DFT results

Compound & Symmetry & Theory & Remark & Result \\
\hline
BaAl$_{4}$S$_{7}$(101) surface & #31 & DFT (r2SCAN) & - & surface formation energy 0.5 J/m² \\
ZnIn$_{2}$SnP$_{4}$(103) surface & #121 & r2SCAN+rVV10 & - & surface formation energy 1.0 J/m² \\
D019 Ti3Ga & P63/mmc & DFT (r2SCAN) & - & B$_{0}$ 125 GPa \\
Ga$_{2}$SiS & #122 & AFQMC on the volume (with the RPA's size correction) & - & B$_{0}$ (AFQMC) 74.3 GPa; volume from auxiliary-field quantum Monte Carlo 21.36 Å³ per atom; relative change in cell volume on going from DFT to auxiliary-field QMC -0.7 % \\
Ba3SnRuO7 & I4mm, #107 & PBEsol+DMFT at 600 K & - & magnetic-ion character at the poorer band edge in DMFT, set to 0 if gapless or if a wide band determines the gap 0.00 % \\
gamma-nickel orthosilicate & - & DFT (r2SCAN) & not an altermagnet & current spin polarization along the optimal direction 0.00 %; maximum altermagnetic splitting ΔE$_{max}$ 0.00 eV; average altermagnetic spin splitting 0.000 eV \\
SrCaMgAs$_{2}$(011) surface & #36 & r2SCAN+rVV10 & - & surface formation energy 0.9 J/m² \\
Zr$_{2}$Cu$_{7}$ & #12 & DFT (r2SCAN) & - & elastic shear modulus 52 GPa; Young modulus 141 GPa \\
argyrodite Li$_{6}$O(PO$_{4}$)Cl & - & derived from r2SCAN and from the RPA on the volume (on r2SCAN's orbitals) & - & contraction due to the RPA correction 0.6 % \\
BaMo6S8 & R-3 & DFT (PBEsol) & - & ρ$_{calc}$ 5.71 g/cm^3; E$_{hull}$ (compound itself excluded from the hull) 2 meV/atom; Fermi-level density of states 0.66 per eV per atom \\
rubidium tetrafluoroferrate(III) (RbFeF$_{4}$) & #59 & PBEsol+DMFT at 600 K & - & proportion of the DMFT states at the poorer bandgap edge belonging to one kind of magnetic ion 51 % \\
Fe$_{6}$GeSi & #123 & OFR2 & - & formation energy per atom -0.2 eV atom⁻¹ \\